HSEsol gives Ti5MoSe8 (space group Pm) (middle pair) (remark: doubtful: it includes the strain energy of another functional's geometry) an interaction energy of the pair (negative for attraction) of -0.055 eV. HSE gives Cd₅HgSbSe₅ (space group R3) (intermediate pair) (remark: doubtful: it includes the strain energy of another functional's geometry) an interaction energy of the pair (negative for attraction) of -0.250 eV.